Calculated properties

At the PET-OMat-S (machine-learned potential) level, MgZn2SSe2 [P-3m1, no. 164] shows a C44 of 34.08 GPa, a Hill-averaged Poisson ratio of 0.272, a vL (polycrystal) of 4.667 km/s, a polycrystalline transverse sound velocity of 2.614 km/s and a ΘD (elastic) of 324.6 K.
At the MACE-MPA-0 (machine-learned potential) level, CoCu3 [P-6m2, no. 187] shows a C44 of 43.81 GPa, a Hill-averaged Poisson ratio of 0.335, a vL (polycrystal) of 4.812 km/s, a polycrystalline transverse sound velocity of 2.396 km/s and a ΘD (elastic) of 352.8 K.
At the MACE-MPA-0 (machine-learned potential) level, CuAl2B6 [R-3m, no. 166] shows a C44 of 15.93 GPa and a Hill-averaged Poisson ratio of 0.377.
According to PET-OMat-S (machine-learned potential), MnPdNi6 [P4/mmm, no. 123] has a C44 of 113.6 GPa.